First-principles data

Within r²SCAN, ZnRuCoGe [F-43m] is found to have an elastic constant C11 of 284 GPa, an elastic constant C12 of 136 GPa and an elastic constant C44 of 92.8 GPa.
Within r²SCAN, Zr6Ba2O13 [C2/m] is found to have an elastic constant C44 of 48.0 GPa, an elastic constant C55 of 40.2 GPa, an elastic constant C66 of 38.5 GPa, an elastic constant C15 of 8.3 GPa, an elastic constant C25 of 2.2 GPa and an elastic constant C35 of 23.8 GPa.
SmSnF7 [P21/c] was studied in r²SCAN, where its elastic constant C11 equals 95.6 GPa, its elastic constant C12 equals 23.9 GPa, its elastic constant C13 equals 40.4 GPa, its elastic constant C22 equals 62.5 GPa, its elastic constant C23 equals 38.6 GPa and its elastic constant C33 equals 96.7 GPa.
Within r²SCAN, AlZnAg2Y4 [R-3m] is found to have an elastic constant C11 of 116 GPa, an elastic constant C12 of 51.2 GPa, an elastic constant C13 of 40.0 GPa, an elastic constant C33 of 126 GPa, an elastic constant C44 of 27.7 GPa and an elastic constant C14 of -11.9 GPa.
Within r²SCAN, Rh6Hf2C [Fm-3m] is found to have an elastic constant C11 of 365 GPa, an elastic constant C12 of 191 GPa and an elastic constant C44 of 127 GPa.
Within r2SCAN+rVV10, BaCa3Pt [I4mm] is found to have an elastic constant C11 of 51.8 GPa, an elastic constant C12 of 13.6 GPa, an elastic constant C13 of 9.3 GPa, an elastic constant C33 of 27.1 GPa, an elastic constant C44 of 10.1 GPa and an elastic constant C66 of 12.9 GPa.
Zr2ON2 [P1] was studied in r²SCAN, where its elastic constant C11 equals 348 GPa, its elastic constant C12 equals 140 GPa, its elastic constant C13 equals 147 GPa, its elastic constant C22 equals 339 GPa, its elastic constant C23 equals 150 GPa and its elastic constant C33 equals 352 GPa.
Within r2SCAN+rVV10, 4H-NbSe2 [P-6m2] is found to have an elastic constant C11 of 151 GPa, an elastic constant C12 of 52.0 GPa, an elastic constant C13 of 10.9 GPa, an elastic constant C33 of 43.8 GPa and an elastic constant C44 of 11.8 GPa.
Sr4Ag3Sn [Pmm2] was studied in r²SCAN, where its elastic constant C44 equals 16.9 GPa, its elastic constant C55 equals 12.5 GPa and its elastic constant C66 equals 22.7 GPa.
CuMoHf2 [P4/mmm] was studied in r²SCAN, where its elastic constant C11 equals 228 GPa, its elastic constant C12 equals 126 GPa, its elastic constant C13 equals 97.2 GPa, its elastic constant C33 equals 193 GPa, its elastic constant C44 equals 55.3 GPa and its elastic constant C66 equals 46.1 GPa.
Within r2SCAN+U, CrMgF5 [P21/c] is found to have an elastic constant C44 of 31.1 GPa, an elastic constant C55 of 37.7 GPa, an elastic constant C66 of 71.5 GPa, an elastic constant C15 of -4.3 GPa, an elastic constant C25 of 6.6 GPa and an elastic constant C35 of -19.6 GPa.
Cu9BaGe4 [I4/mcm] was studied in r²SCAN, where its elastic constant C11 equals 191 GPa, its elastic constant C12 equals 91.3 GPa, its elastic constant C13 equals 65.5 GPa, its elastic constant C33 equals 202 GPa, its elastic constant C44 equals 59.4 GPa and its elastic constant C66 equals 64.4 GPa.
ordered NiTe1.5Se0.5 [C2/m] was studied in r2SCAN+rVV10, where its elastic constant C46 equals 9.1 GPa.
TiTaMoIr [F-43m] was studied in r²SCAN, where its elastic constant C11 equals 471 GPa, its elastic constant C12 equals 139 GPa and its elastic constant C44 equals 101 GPa.
ScRuGa [Imma] was studied in r²SCAN, where its elastic constant C11 equals 202 GPa, its elastic constant C12 equals 73.6 GPa, its elastic constant C13 equals 124 GPa, its elastic constant C22 equals 260 GPa, its elastic constant C23 equals 134 GPa and its elastic constant C33 equals 209 GPa.
BaEr2CuO5 [Pnma] was studied in r²SCAN, where its elastic constant C11 equals 257 GPa, its elastic constant C12 equals 81.4 GPa, its elastic constant C13 equals 99.9 GPa, its elastic constant C22 equals 314 GPa, its elastic constant C23 equals 71.2 GPa and its elastic constant C33 equals 203 GPa.